First-principles data

With HSE06-D3(BJ)//r²SCAN+rVV10, we obtain for the reaction CH3(g) + H* → CH4(g) (abstraction by a radical) at a surface C atom at a step's edge on H-covered 4H-SiC(0001) with bilayer steps (2.62 nm² cell) (remark: not checked against measurements) a reactant adsorption energy (negative if bound) of -0.19 eV, a reaction energy ΔE, separated reactants → separated products of -0.26 eV, an energy of the adsorbed products relative to the separated reactants, before desorption of -0.44 eV and an energy cost of desorbing the gaseous product from the surface of 0.18 eV. Calculations on C2H5* → CH3CH* + H* on the Si-terminated Mo3Si(110) surface with rev-vdW-DF2 (remark: not checked against measurements) yield a ΔE_rxn (species adsorbed separately) of 0.62 eV.